Simulation summary

Substitutional O on the As site in AlAs (in its lowest form at each charge) was studied in DD-r²SCAN (remark: not checked against measurements), where its transition level above valence band (0/-1) equals 1.59 eV, its pressure coefficient of the transition level's height above the valence band (0/-1) equals -18 meV/GPa and its pressure coefficient of the transition level's depth below the conduction band (0/-1) equals -1 meV/GPa.
Within r²SCAN-D4//ωB97X-D3(BJ), gaseous TiOI (name: iodooxotitanium) (remark: not checked against measurements) is found to have a vertical ionization energy of 8.14 eV, an adiabatic ionization energy of 7.69 eV and an adiabatic electron affinity of 1.72 eV.